trilithium tantalate (No. 13), neutral Li monovacancy (site 1 of 6), 48-atom cell, μi = μi(pure element) | LDA (remark: doubtful: it includes the strain energy of another functional's geometry) | formation energy: 5.41 eV
Ca₅Ge₃H (No. 140) | r²SCAN+SOC | density of states within about 0.4 eV of the Fermi energy: 0.470 states/eV per atom
Ce₂Br₅ (No. 11) | HISS | magnetic moment per atom: 0.43 μB/atom
In4GaAs4Sb (I-4m2), (100) surface, 4.3 Å film | GGA-PBEsol | theoretical min. direct gap: 0.671 eV
CuSr₂O₂ClI (100) surface (No. 107), 9.9-Å-thick slab | r²SCAN | mean nearest-neighbour (NN) spacing: 2.411 Å | distance between the top and bottom atomic planes of the slab: 9.025 Å | shortest interatomic distance: 1.901 Å
AlBiO4 (Cmmm), (100) surface, 6.5 Å film | r²SCAN+D3(BJ)-ATM | surface energy γ: 1.67 J m⁻²
Ni₃Fe₇ (No. 12) | HSE | theoretical energy gap: 0.00 eV
Ag₂Ni₄Mg₅Li₇ (No. 8) | GGA-PBEsol | ΔEf: 0.00 eV atom⁻¹
Sn₃Nb₄ (101) surface (No. 139), 7.0-Å-thick slab | HSE | vacuum work function: 3.68 eV
NiIrScY (No. 216) | MACE-MPA-0 (machine-learned potential) | lowest zone-centre optic mode frequency (negative when imaginary): 103.7 1/cm
LaSeCl (Pnma), (100) surface, 7.5 Å film | GGA-PBEsol | E_vac − E_CBM: 4.00 eV
Al₂Ag₃Au₈ (010) surface (No. 65), 7.5-Å-thick slab | LDA (remark: doubtful: the k-mesh, or the interpolation on it, may be too coarse) | vacuum work function: 4.31 eV
PdRhRu12 (P2/m) | MACE-MPA-0 (machine-learned potential) | G_Hill: 185.9 GPa | modulus of elasticity (Hill average): 462.3 GPa | largest normal-mode wavenumber at the simulation cell's Brillouin-zone center: 213.7 1/cm | ΔE_mix vs. R-3m PdRu₆ and R-3m RhRu₆: 8.447 meV per atom | Voigt-Reuss-Hill Poisson ratio ν_VRH: 0.243 | longitudinal wave speed cL in a polycrystal: 6.772 km s⁻¹
WAlO4 (C2/m), Be substituting for Al, 1 in 6 | HSE (remark: doubtful: it includes the strain energy of another functional's geometry) | energy of substitution: 3.33 eV
Al₂In₅Sb₇ (No. 8), Ga incorporated on the In sublattice (site 1 of 5), site fraction 1/15 | HSE (remark: doubtful: it includes the strain energy of another functional's geometry) | energy of substitution: -0.03 eV
Pd₂Mo (No. 139), In incorporated on the Pd sublattice, site fraction 1/18 | r²SCAN | lattice parameter a: 2.744 Å | cell length c: 12.05 Å | average distance from the dopant site to its 12 nearest neighbors: 2.818 Å | atomic volume change ΔΩ/Ω0: 1.303 %